{"compound": "SrTiO3 (STO)", "space_group": "P4mm, tetragonal", "system": "Ti(Sr)", "method": "HSE06", "remark": "further charges may be stable; By its imaginary polar vibration the perfect crystal would distort at 0 K, and these numbers are for the undistorted form", "(2+/1+) charge transition level above the VBM [eV]": 2.49, "(2+/1+) charge transition level below the CBM [eV]": 0.87}
{"compound": "SrZrxHf1−xO3 (x = 0.5)", "space_group": "Pnma, orthorhombic", "system": "configurationally random alloy", "method": "r2SCAN", "mean Zr–O NN distance [angstrom]": 2.10, "mean Hf–O NN distance [angstrom]": 2.09}
{"compound": "Sc2Zn3", "space_group": "Cmcm", "system": "(021) surface, ending in Zn over Sc", "method": "r2SCAN", "surface energy per unit area [J/m^2]": 1.67}
{"compound": "Ba4Sr8Ca(0001)", "space_group": "R-3m, rhombohedral", "system": "terminated by half a plane of Ca over Sr", "method": "r2SCAN", "vertical relaxation of surface calcium (negative towards the centre of the slab) [angstrom]": -0.55}